Simulation summary

| Crystal | Space group | Method | ΔE_f [eV/atom] |
|---|---|---|---|
| TaNbZnNi intermetallic | P4mm | OFR2 | -0.12 |